Simulation summary

HfO₂(1̄11) (monoclinic, clean surface), surface O atom (bonded to 3 Hf, and to Si of the adsorbate; 0.5 Å below the adsorbate-free surface's top heavy atom) beside intact adsorbed SiH(NMe2)3, adsorbate coverage of 0.76 per nm² / r2SCAN ΔSCF on r2SCAN+rVV10 geometries (remark: its lab check passed, but had no case like this) / EB(O 1s) (adsorbate-free surface E_vac = 0, calibrated to one experimental line) 536.01 eV / EB(O 1s) − EB(substrate O 1s) 0.53 eV / initial-state component of the O 1s binding energy shift with respect to the substrate line 0.22 eV / final-state (screening) contribution to the O 1s binding energy shift from the substrate line 0.31 eV
hydroxylated α-Al₂O₃(0001) termination with 15.3 μ-OH/nm², surface O atom (bonded to H, and to Ta of the adsorbate; donating an H bond to O; 1.1 Å above the adsorbate-free surface's top heavy atom) beside reacted TaBr5 (turned into Br5HOTa (with OH from the slab, with no bond to the surface)), adsorbate coverage of 0.73 per nm² / PBEsol ΔSCF on r2SCAN+rVV10 geometries (remark: its lab check passed, but had no case like this; other products may be lower) / EB(O 1s) (adsorbate-free surface E_vac = 0, calibrated to one experimental line) 535.33 eV / EB(O 1s) − EB(substrate O 1s) 0.99 eV
hydroxylated α-cristobalite SiO₂(101) (single silanols, 4.9 OH/nm²), O atom (bonded to C and Al; accepting an H bond from O; one of 2 alike) of intact adsorbed Al(OEt)3, adsorbate coverage of 0.61 per nm² / r2SCAN ΔSCF on r2SCAN+rVV10 geometries (remark: its lab check passed, but had no case like this) / EB(O 1s) (adsorbate-free surface E_vac = 0, calibrated to one experimental line) 536.78 eV / EB(O 1s) − EB(substrate O 1s) -1.19 eV / initial-state component of the O 1s binding energy shift with respect to the substrate line -1.07 eV / final-state (screening) contribution to the O 1s binding energy shift from the substrate line -0.12 eV
hydroxylated monoclinic ZrO2(-111), with 4.5 bridging OH per nm², surface O atom (bonded to 3 Zr, and to B of the adsorbate; 0.8 Å below the adsorbate-free surface's top heavy atom) beside intact adsorbed BCl3, coverage 0.75 per nm² / r2SCAN ΔSCF on r2SCAN+rVV10 geometries (remark: its lab check passed, but had no case like this; a bond of the surface opens) / EB(O 1s) (adsorbate-free surface E_vac = 0, calibrated to one experimental line) 536.31 eV / EB(O 1s) − EB(substrate O 1s) 1.65 eV / initial-state component of the O 1s binding energy shift with respect to the substrate line 1.03 eV / final-state (screening) contribution to the O 1s binding energy shift from the substrate line 0.62 eV